Calculated properties

At the PBEsol level, Ti<sub>2</sub>Ta<sub>2</sub>NbCo<sub>5</sub> (space group P4/mmm) (+1.5% biaxial strain in the (110) plane) (remark: doubtful) shows a longest distance from Co to its first shell of neighbours of 3.085 Å. According to PBE, PtCoSi<sub>2</sub> (space group Pmc2<sub>1</sub>) (+1.2% uniaxial strain along [100]) has a longest distance from Co to its first shell of neighbours of 2.881 Å and a mean transverse strain of -0.387 %. According to PBE, NbMoRuCo (space group Pmmm) (-2.4% biaxial strain in the (001) plane) has a longest distance from Co to its first shell of neighbours of 2.801 Å and a strain normal to the (001) plane of 3.366 %. According to PBEsol, CoNiGeSi (space group P2<sub>1</sub>) (-1% biaxial strain in the (001) plane) has a longest distance from Co to its first shell of neighbours of 2.871 Å and a strain normal to the (001) plane of 1.147 %. According to PBE, Fe<sub>4</sub>Co<sub>3</sub>Pt (space group Cmmm) (-2% uniaxial strain along [010]) has a longest distance from Co to its first shell of neighbours of 2.499 Å and a mean transverse strain of 0.914 %. According to PBEsol, KCoO<sub>2</sub> (space group Cmme) (-2% biaxial strain in the (110) plane) has a longest distance from Co to its first shell of neighbours of 1.732 Å and a strain normal to the (110) plane of 0.994 %. According to PBE, RuCo<sub>5</sub> (space group P2/m) (+0.5% uniaxial strain along [010]) has a longest distance from Co to its first shell of neighbours of 2.573 Å and a mean transverse strain of -0.152 %. According to PBEsol, CoFe (space group Cmmm) (-3% biaxial strain in the (001) plane) has a longest distance from Co to its first shell of neighbours of 2.431 Å and a strain normal to the (001) plane of 2.122 %. According to LDA, TiVCo<sub>2</sub>Si<sub>2</sub> (space group P2<sub>1</sub>/m) (-2% biaxial strain in the (001) plane) has a longest distance from Co to its first shell of neighbours of 2.291 Å and a strain normal to the (001) plane of 1.675 %. According to PBEsol, CoNi3Ge2Si2 (space group Pm) (+1.5% uniaxial strain along [010]) has a longest distance from Co to its first shell of neighbours of 2.829 Å and a mean transverse strain of -0.679 %. At the r2SCAN level, PdPt<sub>2</sub>Co<sub>3</sub>O<sub>6</sub> (space group C2/m) (at 4 GPa) shows a longest distance from Co to its first shell of neighbours of 1.891 Å and a change in volume of -1.563 %. At the PBEsol level, VCo<sub>2</sub>NiSi<sub>2</sub> (space group P2<sub>1</sub>/m) (+1% uniaxial strain along [001]) shows a longest distance from Co to its first shell of neighbours of 2.762 Å and a mean transverse strain of -0.375 %. According to PBEsol, CoNi<sub>3</sub>Si<sub>4</sub> (space group Pm) (+1.5% biaxial strain in the (010) plane) has a longest distance from Co to its first shell of neighbours of 2.353 Å and a strain normal to the (010) plane of -2.610 %. At the PBEsol level, Fe<sub>4</sub>Co (space group Fmmm) (-1.5% uniaxial strain along [100]) shows a longest distance from Co to its first shell of neighbours of 2.415 Å and a mean transverse strain of 0.547 %. According to PBE, Sc<sub>3</sub>CoC<sub>4</sub> (space group Immm) (+1% biaxial strain in the (001) plane) has a longest distance from Co to its first shell of neighbours of 2.073 Å and a strain normal to the (001) plane of -0.532 %. According to r2SCAN, CoPt<sub>3</sub>Si<sub>4</sub> (space group Pm) (+1% biaxial strain in the (001) plane) has a longest distance from Co to its first shell of neighbours of 2.882 Å and a strain normal to the (001) plane of -0.845 %.